Calculations on an unbroken Si–O bond near the interface of HfO2/SiO2 on (110) silicon (1.0 Å into the amorphous SiO2 from interface 1, the upper (110) face of Si against SiO2, total charge 0, reaction: among the atoms of Si-O + H2, a step that breaks H-H and forms O-H and Si-H) with DFT-r2SCAN (remark: one path at one site in one model; a more direct path may be much lower; may include a change elsewhere in the stack; the reactants have a lower arrangement; not checked against measurements) yield an energy barrier from the initial state to the transition state of 1.35 eV.
Calculations on a threefold-coordinated Ga with a dangling bond, bonded to two As and one O, near the interface of Al2O3 on the Ga-terminated GaAs(001) surface (0.8 Å into the GaAs from interface 1, the upper cation-terminated (001) face of GaAs against Al2O3, total charge 0, reaction: among the atoms of Ga• + HF, a step that breaks As-Ga, Al-O and F-H and forms Al-F) with DFT-r2SCAN (remark: one path at one site in one model; a more direct path may be much lower; the start is hardly a minimum; not checked against measurements) yield an energy barrier from the initial state to the transition state of 0.00 eV.
With HISS, we obtain for a regular Si-N bond near the interface of nitrided SiO2 on Si(001) (0.0 Å into the amorphous SiO2 from interface 2, total charge 0, reaction: Si-N + H2 → Si-H + H-N) (remark: one path at one site in one model; not checked against measurements) an energy barrier from the initial state to the transition state of 1.87 eV, an energy of the transition state relative to the final state of 1.44 eV and a reaction energy of 0.43 eV.
Calculations on a Si dangling bond (backed by two C and one N) near the interface of nitrided SiO2 on 4H-SiC(11-20) (0.6 Å into the 4H-SiC from interface 1, total charge 0, reaction: Si• + H2O → Si-OH + H) with DFT-HSE06 (remark: one path at one site in one model; the bonds that change differ from those named; the reactants have a lower arrangement; not checked against measurements) yield an energy barrier from the initial state to the transition state of 0.88 eV and a reaction energy of -0.02 eV.
Calculations on an O vacancy near the interface of Al2O3 on cation-terminated In0.5Ga0.5As(001) (2.0 Å into the amorphous Al2O3 from interface 1, the upper cation-terminated (001) face of In0.5Ga0.5As against Al2O3, total charge 0, reaction: the O vacancy + H2 → 2 H on its cations) with DFT-HSE06 (remark: one path at one site in one model; not checked against measurements) yield an energy barrier from the initial state to the transition state of 0.69 eV, an energy of the transition state relative to the final state of 1.80 eV and a reaction energy of -1.11 eV.